First-principles data

Crystal	Case	Method	Remark	Infrared intensity per cell for polarization perpendicular to the surface [km/mol]
(101) surface of α-cristobalite SiO2 with 4.9 Q³ silanols/nm²	band of the bend of OH bonded to Hf and Si (one mode per cell) at the reacting site before the step O-HfCl3* + tBuOH → O-HfCl2(OtBu)* + HCl (earlier: HfCl4 binds at O-H and loses Cl as HCl), 1.6 nm² cell	DFT (PBEsol)	not checked against measurements	82
otherwise H-terminated Si(110)	band of the antisymmetric C-H stretch of CH3 bonded to Si (2 modes per cell) at the reacting site after the step SiH3CH3(g) → SiH2CH3* + H* (at two bonded surface atoms (bare Ge and bare Ge)), 1.3 nm² cell	r²SCAN+rVV10	not checked against measurements; the product may have lower forms	2.4
hydroxylated monoclinic HfO2(-111), with 2.3 terminal OH and 2.3 bridging OH per nm²	band of the bend of OH bonded to two Hf (the 3rd highest in wavenumber of 4 such; one mode per cell) at the reacting site after the step O-H* + O-Hf(OH)3* → (O)2Hf(OH)2* + H2O (earlier: HfCl4 binds at O-H and loses Cl as HCl, then H2O replaces the grafted group's Cl with OH, releasing HCl (three times)), 1.3 nm² cell	rev-vdW-DF2	not checked against measurements; the product may have lower forms	1.1
(0001)-oriented β-Si3N4 with 6.0 NH2 and 6.0 NH surface species per nm²	band of the antisymmetric N-H stretch of weakly hydrogen-bonded NH2 bonded to Hf and Si (one mode per cell) at the reacting site before the step N-Hf(NH2)(NEtMe)2* + NH3 → N-Hf(NH2)2(NEtMe)* + HNEtMe (earlier: Hf(NEtMe)4 binds at N-H and loses NEtMe as HNEtMe, then NH3 replaces the grafted group's NEtMe with NH2, releasing HNEtMe), 1.5 nm² cell	rev-vdW-DF2	not checked against measurements	0.3
pristine Ru(0001) slab	band of the skeletal bend at C bonded to O, two Ru and W (mixed with the Ru-O stretch of O bonded to C and Ru; one mode per cell) at the reacting site after the step W(CO)5* → W(CO)4* + CO* (earlier: W(CO)6 dissociates at its bond to CO), 1.0 nm² cell	rev-vdW-DF2	not checked against measurements; the product may have lower forms	0.2
amorphous InGaZnO4 with 6.9 OH/nm²	band of the bend of OH bonded to Ga (the lower in wavenumber of 2 such; one mode per cell) at the reacting site before the step O-H* + O-AlMe2* → (O)2AlMe* + CH4 (earlier: AlMe3 monomer binds at O-H and loses Me as CH4), 1.2 nm² cell	rev-vdW-DF2	not checked against measurements; one small patch, and a learned potential made the glass	15